Crystal & Case & Method & Remark & Result \\
\hline
scission by HF(aq) with H$_{3}$PO$_{4}$(aq) of the Si–N bond in the Si(NHSiH$_{3}$)$_{2}$F-NHSiH$_{3}$ cluster model of SiN_x & 3 more waters included explicitly, 1 mol dm⁻³ etchant with its components already associated, proceeds associatively & PBE0-D3(BJ)/SMD//B3LYP-D4 & this method missed its lab check; the change with temperature is unreliable; ωB97M-V's Si-N barriers are far below those from measured etch rates & lg(k/s⁻¹) per bond from Eyring theory at 80 °C and c(preassociated etchant) = 1 mol/L 2.6; lg(k/s⁻¹) per bond from Eyring theory at 160 °C and c(preassociated etchant) = 1 mol/L 4.7 \\
breaking of the Si-O bond in a cluster model of SiO$_{2}$, Si(OSiH$_{3}$)F$_{2}$-OSiH$_{3}$, on reaction with HF in the aqueous phase & 1 further explicit water, etchant at 1 mol/L, associative path & r2SCAN-D4/SMD//B3LYP-D4 & this method missed its lab check; the change with temperature is unreliable & base-10 logarithm of the per-bond Eyring rate in s⁻¹ at 80 °C and an etchant concentration of 1 mol L⁻¹ 4.9 \\